According to PBEsol ΔSCF on r²SCAN+rVV10 geometries, a Ge atom (bonded to 2 Cl, and to 3 Cu of the surface) of intact adsorbed GeCl2 on bare Cu(111) (coverage 1.14 per nm²) (remark: not checked against measurements; a 3p hole stands in for the 3d one; at best metastable, as a reacted form is lower) has a Ge 3d5/2 BE shift from Ge with 2 bonded Cl neighbors in GeCl2 vapor (WF of the adsorbate-free surface added) of -3.70 eV.